DFT results

[HSE06@PBE] monoclinic HfO2, -2.25% biaxial strain in (001), no Poisson relaxation: theoretical E_g = 5.94 eV; vs observed: unstrained HfO2 (monoclinic, P21/c): band gap 5.8 eV
[MS2] GeSe, free-standing 2D crystal: theoretical E_g = 1.18 eV
[LDA] Ba2ZnWO6 in Fm-3m, -2.4% uniaxial strain along [110]: theoretical E_g = 2.79 eV
[WC] Ta in I4/mmm: theoretical E_g = 0.00 eV; vs observed: Ta (Im-3m): band gap 0 eV (a metal, no gap)
[GW (G₀W₀@LDA)] PbTiO3 in Amm2: theoretical E_g = 3.36 eV
[LDA] MnCoPtNi in Pmm2: theoretical E_g = 0.00 eV
[r²SCAN+rVV10] SnSi5 in C2/m, under biaxial strain of -1.5% in the (100) plane: theoretical E_g = 0.00 eV
[PBE] Zr4CP4 in I4/mmm: theoretical E_g = 0.00 eV
[LDA] Zn2In2S5, free-standing 2D crystal, both in-plane lattice constants changed by +1%: theoretical E_g = 0.00 eV
[MS2] KScHf2O6 in P4/mmm: theoretical E_g = 2.15 eV
[r²SCAN+D3(BJ)] H12CuSnN2O6 in P-1: theoretical E_g = 1.64 eV
[vdW-DF-cx] NiAgCuIn in Pmmm: theoretical E_g = 0.00 eV
[PBE0@PBE] Ge3SiO8 in Cmmm, under biaxial strain of +1% in the (100) plane: theoretical E_g = 4.20 eV
[PBE] Sr2NbZrO6 in P4/mmm, under 2 GPa: theoretical E_g = 0.00 eV
[HSE06+D3(BJ)-ATM] In4S3Se3 in P2/m, +3% biaxial strain in the (001) plane: theoretical E_g = 0.76 eV
[HSE06] MgO in P4/mmm: theoretical E_g = 3.32 eV; vs observed: MgO (rock-salt, Fm-3m): band gap 7.8 eV (approximate)
[GW (G₀W₀@PBE)] YNbO4 in P-4m2: theoretical E_g = 2.77 eV; vs observed: YNbO4 (C2/c): band gap 4.1 eV
[LAK] hexagonal Y2O2S: theoretical E_g = 3.73 eV; vs observed: band gap 4.7 eV
[RPBE+D3] Cs2NaI3 in P-3m1: theoretical E_g = 3.70 eV
[r2SCAN] Y3Si2F in P-4m2: theoretical E_g = 0.00 eV
[WC] Nb in Im-3m, -1.5% biaxial strain in the (001) plane: theoretical E_g = 0.00 eV; vs observed: unstrained Nb (Im-3m): band gap 0 eV (a metal, no gap)
[HSE06@PBE] AlGaF6 in R-3, +0.75% biaxial strain in the (0001) plane: theoretical E_g = 8.03 eV
[PBE] breithauptite (NiSb) in P63/mmc, +2% biaxial strain in the (0001) plane: theoretical E_g = 0.00 eV
[SCAN] HfSi2 in Fm-3m: theoretical E_g = 0.00 eV; vs observed: HfSi2 (Cmcm): band gap 0 eV (metallic, no gap)
[PBE+SOC] cubic SrF2 in Fm-3m, +1% biaxial strain in the (110) plane: theoretical E_g = 6.98 eV
[LAK] InGaAsSb in Pmm2: theoretical E_g = 0.00 eV
[PBEsol] Ti2CN in Cmmm, +1.2% shear strain between [001] and [100]: theoretical E_g = 0.00 eV
[PBEsol] Hf2W in Fmmm, same cell size and shape as Nb2W: theoretical E_g = 0.00 eV
[PBE0] In2Al3AsSb4 in Imm2: theoretical E_g = 1.58 eV
[PBE] Cs2MoCl3Br3 in R3m: theoretical E_g = 0.00 eV
[PBE0@PBE] Li5HfP3 in C2/c, -1.6% biaxial strain in the (001) plane: theoretical E_g = 2.36 eV
[HSE06@PBE] W2MoO9 in Cmmm, +3.6% biaxial strain in the (001) plane: theoretical E_g = 1.79 eV